[r²SCAN] Ga2Ni3Mg (P6/mmm): Bader partial charge averaged over Mg sites = 1.54 e, Bader partial charge averaged over Ni sites = -0.68 e, Bader partial charge averaged over Ga sites = 0.25 e
[r²SCAN] SrMgAgGe2 (I-4m2): Bader partial charge averaged over Sr sites = 1.39 e, Bader partial charge averaged over Mg sites = 1.54 e, Bader partial charge averaged over Ag sites = -0.52 e, Bader partial charge averaged over Ge sites = -1.20 e
[r²SCAN] Zn3MnCa2Ge4 (P-4m2): Bader partial charge averaged over Ca sites = 1.42 e, Bader partial charge averaged over Mn sites = 0.55 e, Bader partial charge averaged over Zn sites = 0.01 e, Bader partial charge averaged over Ge sites = -0.86 e
[r²SCAN] ZnRhMg6 (I4/mmm): Bader partial charge averaged over Mg sites = 0.90 e, Bader partial charge averaged over Rh sites = -3.80 e, Bader partial charge averaged over Zn sites = -1.59 e
[r²SCAN] Fe2Mn (I41/amd): Bader partial charge averaged over Mn sites = 0.22 e, Bader partial charge averaged over Fe sites = -0.11 e
[r²SCAN+U] Ba3Fe2IrO9 (P63mc): Bader partial charge averaged over Ba sites = 1.61 e, Bader partial charge averaged over Fe sites = 1.87 e, Bader partial charge averaged over Ir sites = 2.17 e, Bader partial charge averaged over O sites = -1.20 e
[r²SCAN] MnFe3B4 (Pmm2): Bader partial charge averaged over Mn sites = 0.77 e, Bader partial charge averaged over Fe sites = 0.53 e, Bader partial charge averaged over B sites = -0.59 e
[r²SCAN] Pt2RhV (Amm2): Bader partial charge averaged over V sites = 1.39 e, Bader partial charge averaged over Rh sites = -0.23 e, Bader partial charge averaged over Pt sites = -0.58 e
[r²SCAN] Pd9V2Nb (P4/mmm): Bader partial charge averaged over Nb sites = 1.53 e, Bader partial charge averaged over V sites = 1.24 e, Bader partial charge averaged over Pd sites = -0.45 e
[r²SCAN+rVV10] TlHgAlCl4 (C2/m): Bader partial charge averaged over Tl sites = 0.78 e, Bader partial charge averaged over Hg sites = 0.06 e, Bader partial charge averaged over Al sites = 2.46 e, Bader partial charge averaged over Cl sites = -0.82 e
[r²SCAN+U] PuAc2Cs2O6 (C2/m): Bader partial charge averaged over Cs sites = 0.82 e, Bader partial charge averaged over Ac sites = 2.20 e, Bader partial charge averaged over Pu sites = 2.37 e, Bader partial charge averaged over O sites = -1.40 e
[r²SCAN] Rh12NiFe3 (P4/mmm): Bader partial charge averaged over Fe sites = 0.79 e, Bader partial charge averaged over Ni sites = 0.28 e, Bader partial charge averaged over Rh sites = -0.22 e
[r²SCAN] NdScO3 (Pnma): Bader partial charge averaged over Nd sites = 2.18 e, Bader partial charge averaged over Sc sites = 2.07 e, Bader partial charge averaged over O sites = -1.42 e
[r²SCAN] CuPd6Sb (C2/m): Bader partial charge averaged over Pd sites = -0.16 e, Bader partial charge averaged over Cu sites = 0.27 e, Bader partial charge averaged over Sb sites = 0.69 e
[r²SCAN] Sc3Ni8Ga (R3m): Bader partial charge averaged over Sc sites = 1.53 e, Bader partial charge averaged over Ni sites = -0.58 e, Bader partial charge averaged over Ga sites = 0.05 e
[r²SCAN] InCuRh2 (Fm-3m): Bader partial charge averaged over Rh sites = -0.46 e, Bader partial charge averaged over Cu sites = 0.19 e, Bader partial charge averaged over In sites = 0.73 e
[r²SCAN] CaCuGe3 (I4mm): Bader partial charge averaged over Ca sites = 1.43 e, Bader partial charge averaged over Cu sites = -0.28 e, Bader partial charge averaged over Ge sites = -0.38 e
[r²SCAN] IrMgLaGe2 (I-4m2): Bader partial charge averaged over La sites = 1.50 e, Bader partial charge averaged over Mg sites = 1.60 e, Bader partial charge averaged over Ir sites = -1.39 e, Bader partial charge averaged over Ge sites = -0.85 e
[r²SCAN] Fe5Ni (P4/mmm): Bader partial charge averaged over Fe sites = 0.07 e, Bader partial charge averaged over Ni sites = -0.33 e
[r²SCAN] Zn4Cu4Sr (I4/m): Bader partial charge averaged over Sr sites = 1.40 e, Bader partial charge averaged over Cu sites = -0.25 e, Bader partial charge averaged over Zn sites = -0.10 e
[r²SCAN+rVV10] Ba2BiTe (Cmcm): Bader partial charge averaged over Ba sites = 1.33 e, Bader partial charge averaged over Bi sites = -1.22 e, Bader partial charge averaged over Te sites = -1.43 e
[r²SCAN] Zn4AgFe (P4/mmm): Bader partial charge averaged over Fe sites = 0.16 e, Bader partial charge averaged over Ag sites = -0.20 e, Bader partial charge averaged over Zn sites = 0.01 e
[r²SCAN] Li3SmDy2Se6 (C2/m): Bader partial charge averaged over Li sites = 0.91 e, Bader partial charge averaged over Sm sites = 1.87 e, Bader partial charge averaged over Dy sites = 1.88 e, Bader partial charge averaged over Se sites = -1.40 e
[r²SCAN] VTa (Cmcm): Bader partial charge averaged over Ta sites = -0.06 e, Bader partial charge averaged over V sites = 0.06 e